Simulation summary

compound	symmetry	case	theory	remark	result
CaAuBi intermetallic	Cmc2<sub>1</sub>	Cd replacing Au (CdAu), sublattice concentration 1/8	PBEsol	-	substitution energy E<sub>sub</sub> 0.98 eV
rhombohedral GaLaO<sub>3</sub>	-	Gd replacing La (GdLa), sublattice concentration 1/8	PBEsol	-	lattice parameter a 5.515 Å; c 13.23 Å; average distance from the impurity site to the 3 nearest atoms 2.310 Å; volumetric strain based on volume per atom -0.578 %
HfTaNb intermetallic	P3m1	neutral Nb on the Ta site (NbTa), 27-atom supercell, referenced to the pure elements	r2SCAN+SOC	doubtful: it includes the strain energy of another functional's geometry	formation energy E<sub>f</sub> -0.09 eV
rammelsbergite (NiAs2)	Pnnm	(100) surface, 4.7 Å film	r²SCAN	-	average DOS within approximately ±0.2 eV of the Fermi level 0.603 states/eV per atom
GeSi	P-6m2	neutral Ge monovacancy (VGe) (site 1 of 3), simulation box of 36 atoms	r²SCAN	-	average nearest-neighbor outward relaxation at the defect site -0.196 Å; displacement d<sub>max</sub> of the most displaced host atom 0.251 Å
NbPt<sub>6</sub>Ni<sub>2</sub> intermetallic	-	film, in (100) orientation,, ~11 Å thick, indexed on the ordered crystal's axes	PBEsol	-	workfunction 5.20 eV
ScRhCu<sub>2</sub> intermetallic	I4/mmm	(100) facet, film 5.5 angstroms in thickness	r²SCAN	-	mean nearest-neighbour distance 2.564 Å; film thickness measured between the outermost atomic centers 3.775 Å; shortest interatomic contact 2.515 Å
Ba3Ti2SnO9	Cmm2	neutral Ti vacancy, 30-atom cell	PBEsol	-	net magnetic moment of the simulation cell (spin only) 4 Bohr magnetons; maximum atom-resolved spin moment 0.427 Bohr magnetons
Hf<sub>4</sub>Se<sub>5</sub>TaTe<sub>5</sub>	P3m1	neutral Hf monovacancy (VHf) (site 2 of 4), simulation box of 45 atoms	r²SCAN	doubtful: the cell's symmetry or starting geometry may have kept it from a lower structure	average DOS within approximately ±0.4 eV of the Fermi level 0.264 states/eV per atom
CLaMo<sub>2</sub>Si<sub>2</sub>	P4/mmm	Ge replacing Si (GeSi), sublattice concentration 1/8	r²SCAN	-	average DOS within approximately ±0.4 eV of the Fermi level 0.471 states/eV per atom
Pt<sub>2</sub>Pd<sub>5</sub> intermetallic	C2/m	(001) facet, film 18.2 angstroms in thickness	r²SCAN	-	average DOS within approximately ±0.2 eV of the Fermi level 1.795 states/eV per atom
GdVO4	I41/amd	Br substituting for O, 1 in 24	r²SCAN	-	substitution energy E<sub>sub</sub> 4.30 eV
AgP<sub>2</sub>S<sub>6</sub>V	-	two-dimensional (2D) nanosheet	PBEsol+SOC	not the ground state	maximum atom-resolved spin moment 1.837 Bohr magnetons; maximum on-site orbital magnetic moment (absolute value) 0.053 Bohr magnetons
IO<sub>3</sub>Se<sub>8</sub>Te<sub>3</sub>	P1	dopants far apart	PBEsol	doubtful: the reference from which the result counts may be unsound	energy change ΔE on forming the pair from isolated defects -0.574 eV
CoGa<sub>2</sub> intermetallic	Cmcm	(010) facet, film 12.6 angstroms in thickness	vdW-DF	-	workfunction 3.92 eV
Co<sub>5</sub>Pd<sub>2</sub> intermetallic	C2/m	-	PBEsol+DMFT	-	largest persistent d-electron local moment in the paramagnet 1.364 Bohr magnetons; largest equal-time local magnetic moment of any d shell 1.803 Bohr magnetons; quasiparticle mass enhancement 3.384
YWC2	Pnma	(110) surface, 7.2 Å film	PBEsol	-	workfunction 3.80 eV
PtS<sub>3</sub>SeSn	Cm	-	LDA	-	hole eff. mass (directional harmonic avg.) 0.688 m₀
ilmenite-type NiO<sub>3</sub>Ti	-	(11-20) facet, film 5.0 angstroms in thickness	r2SCAN+rVV10	not the ground state	magnetic moment 0.40 μB per atom
Nb3MoN4	Amm2	-	SOGGA	doubtful: it includes the strain energy of another functional's geometry	ΔE<sub>f</sub> -1.18 eV atom⁻¹
MoAs2	C2/m	(110) surface, 12.1 Å film	LDA	-	workfunction 4.95 eV
Nb5Te4	I4/m	As substituting for Nb (7-fold site), 1 in 15	HISS	doubtful: the cells may differ in a second way, such as a distortion that only some of them made, so their differences needn't come from the stated change	average DOS within approximately ±0.4 eV of the Fermi level 0.324 states/eV per atom
lanthanum cobalt telluride La<sub>6</sub>CoTe<sub>2</sub>	P31m	Y replacing La (YLa) (13-fold site), sublattice concentration 1/18	HISS	-	average DOS within approximately ±0.4 eV of the Fermi level 0.794 states/eV per atom
La<sub>3</sub>ScSn<sub>12</sub> intermetallic	P4/mmm	neutral La monovacancy (VLa) (site 1 of 2), simulation box of 32 atoms	r2SCAN+SOC	-	average DOS within approximately ±0.4 eV of the Fermi level 0.512 states/eV per atom
AsNbOY	P4/nmm	neutral As monovacancy (VAs), simulation box of 32 atoms	PBEsol	-	average DOS within approximately ±0.4 eV of the Fermi level 0.374 states/eV per atom
Fe<sub>4</sub>Al<sub>3</sub> intermetallic	-	film, in (001) orientation,, around 10 Å thick, {100} surface in the parent cubic setting, substitutional Si on the outermost Al sites	WC	-	calculated band gap E<sub>g</sub> 0.00 eV
Pb2SSe	I41/amd	(001) surface, 9.0 Å film	r²SCAN	-	ionisation energy 4.53 eV
Al4Se3STe2	Cm	-	r²SCAN	-	volumetric mass density 3.741 g/cm^3; mean nearest-neighbour distance 2.399 Å; lattice parameter a 12.72 Å; unit-cell edge length b 7.263 Å; c 7.269 Å; ∠(a, c) of the conventional cell 123.4 deg
TlHfS2F	P21/m	(100) surface, 15.0 Å film	HISS+SOC	-	ionisation energy 6.95 eV
monoclinic LaO<sub>4</sub>V	-	Er replacing vanadium (Er<sub>V</sub>), sublattice concentration 1/4	PBEsol	-	lattice parameter a 6.822 Å; unit-cell edge length b 7.146 Å; c 8.286 Å; average distance from the impurity site to the 4 nearest atoms 2.120 Å; volumetric strain based on volume per atom -0.435 %
titanium tungsten boride TiWB<sub>2</sub>	Pmc2<sub>1</sub>	(010) facet, film 9.0 angstroms in thickness	MS-PBEl	-	workfunction 4.35 eV
Ti<sub>3</sub>CoZn<sub>2</sub> intermetallic	P4/mmm	-	PBEsol+DMFT	-	largest persistent d-electron local moment in the paramagnet 0.434 Bohr magnetons; largest equal-time local magnetic moment of any d shell 1.748 Bohr magnetons